Computed values

formula; space group; system; theory; remark; Voronoi spin population of the atom [electrons]
HfO2; Pca21; La on Hf's site next to La on Hf's site, charge -1, spin 1/2, about C1 symmetry, nucleus: Hf with 7 O at 2.10 to 2.15 Å, 2.13 Å from the atom with the most spin; DD-PBE0 on HSE06 geometries; "this charge is never the stable one; the defect's images may have set the spin's place; the electron may be partly the host's own"; -0.006